Calculated properties

We ran HSE06 on Ag on Zn's site next to a vacancy of O in wurtzite ZnO (P63mc) (charge +2, spin 1/2, about Cs symmetry, nucleus: Ag with 3 O at 2.04 to 2.13 Å, part of the defect and with the most spin) (remark: transition-metal guests' couplings missed their lab check; the orbital term is left out, and may be large) and found that its isotropic component of the silver-107 hyperfine tensor is 92.5 MHz and its axial component b of the ¹⁰⁷Ag hyperfine tensor (A_∥ = A_iso + 2b) is 27.2 MHz.